First-principles data

Formula & Symmetry & Method & Remark & Result & experiment \\
\hline
ruthenium dioxide (RuO$_2$) & P4$_2$/mnm, No. 136 & r2SCAN meta-GGA & - & shear modulus μ 109 GPa; elastic modulus (E) 288 GPa; ν 0.32; theoretical density 7.03 g cm⁻³; inverse volume compressibility 260 GPa; A$_U$ 2.8 & density = 6.97 g/cm³ (tetragonal, relative density), bulk modulus = 270 GPa (rutile, isothermal) \\
VTeS & C2/m & r²SCAN+rVV10 & - & orbital-resolved DOS at E$_F$ for V 3d (eV⁻¹ per V atom) 0.82; orbital-resolved DOS at E$_F$ for Te 5s (eV⁻¹ per Te atom) 0.007; orbital-resolved DOS at E$_F$ for Te 5p (eV⁻¹ per Te atom) 0.26; orbital-resolved DOS at E$_F$ for S 3p (eV⁻¹ per S atom) 0.097 & - \\
Pt$_2$BiO$_4$ & I4$_1$/a, No. 88 & r2SCAN meta-GGA & - & DOS at the Fermi level (SOC included) 0.31 per eV per atom & - \\
YbSmSe$_3$ & Cmcm, No. 63 & HSE06 hybrid DFT & 4f moments left out & maximum absolute site-projected moment within Yb spheres 0.95 μB & - \\